PBEsol predicts that D022-TiGa3 has an a-axis lattice constant of 3.7466 Å and a c lattice constant of 8.6763 Å. Experimentally, it has a = 3.789, c = 8.734 Å (D022).